Computed values

Formula  Symmetry  Case  Method  Result
orthorhombic BiGaSe3  Ama2  -  vdW-DF3-opt2  energy of formation -0.43 eV per atom
(10-10)-oriented hexagonal Hf3CuBe5 surface  P-62m  -  DFT-r2SCAN  surface energy 2.50 J/m²
Y5Sc2S8  Immm  interstitial He  DFT-r2SCAN  binding energy of one added He atom -0.27 eV; volume that one added He atom takes up 2.2 Å³; change of the cell's net moment with one He atom added 0.00 μB
cubic Rb3TaTe4  I-43m  -  DFT-HSE06  theoretical least direct gap 2.01 eV
monoclinic MgIn10Se10S6  C2/m  -  r²SCAN+rVV10  theoretical band gap 0.47 eV
cubic Y3Al  Pm-3m  -  DFT-r2SCAN  energy of formation -0.19 eV per atom
tetragonal Ba3O2(O2)  I4/mmm  -  DFT-r2SCAN  energy of formation -2.44 eV per atom
(112)-oriented orthorhombic Ba2PdHO2 surface  Immm  -  r²SCAN+rVV10  surface energy 0.81 J/m²
(001)-oriented orthorhombic Na2ThIn2Pb3 surface  Imm2  -  r²SCAN+rVV10  surface energy 0.55 J/m²
KTh2O2  I4/mmm  -  DFT-r2SCAN  density 5.70 g/cm³; energy above competing phases 514 meV/atom; cohesive energy 5.69 eV/atom; states at Fermi level 0.73 per eV per atom
orthorhombic NaBiTi2O6  Pmc21  -  DFT-r2SCAN  net moment 0.00 μB per atom
tetragonal ordered ZrNbSi2SbSe0.75S0.25  P4mm  -  DFT-r2SCAN  volume 18.3 Å³ per atom
hexagonal LaNb3O6  P-62m  -  DFT-r2SCAN  energy of formation -2.99 eV per atom
monoclinic FeTa35N18  Cm  -  DFT-r2SCAN  net moment 0.00 μB per atom
rhombohedral RaGe3  R-3m  -  r²SCAN+rVV10  volume 27.6 Å³ per atom
AuVO4  C2/c  -  DFT-r2SCAN  energy of formation -1.50 eV per atom
GaSi3Se  R3m  -  HSE06+D3  energy of formation -0.06 eV per atom
monoclinic CaSn(PO4)2  C2/m  -  DD-RSH-CAM with spin-orbit coupling  theoretical band gap 7.96 eV
tetragonal Cr31Rh5Al4  P4/mmm  -  DFT-r2SCAN  volume 13.1 Å³ per atom
monoclinic Ta3Co2Au3  P2/m  -  DFT-r2SCAN  largest atomic moment 1.71 μB; magnetisation 0.00 T; size of the spin polarisation at Fermi level 0.00 %; lead of parallel spins over the best other order -12 meV per magnetic atom
HfPo2  Immm  -  r²SCAN+D4  energy of formation -0.47 eV per atom
monoclinic LiAgAu2Ti2O6  C2/m  -  DFT-r2SCAN  net moment 0.00 μB per atom
rhombohedral TiW7Si13N28  R3  -  DFT-HSE06  theoretical band gap 2.35 eV
monoclinic LiGdZn2N16H32Cl8  P2/m  -  r²SCAN+rVV10  energy of formation -0.56 eV per atom